Computed values

1. ZnAl4O7 (C2/c), neutral Al vacancy (site 2 of 2), 48-atom cell: r2SCAN mean radial displacement of the defect's first coordination shell (positive outward) 0.229 Å, maximum atomic displacement in the host lattice 0.430 Å